Crystal, Case, Functional, Remark, Mean Z*aa(Ca) [e], Mean Born effective charge Z*bb of Ca [e], Site-averaged BEC of Ca along c [e], Mean Z*aa(Hf) [e], Mean Born effective charge Z*bb of Hf [e], Site-averaged BEC of Hf along c [e]
perovskite CaHfO3, "(111) film at -2% biaxial strain, space group P21/c, pseudocubic axes a ≤ b ≤ c", PBEsol on r²SCAN+rVV10 geometries, not checked against measurements, 2.35, 2.45, 2.45, 5.56, 5.63, 5.63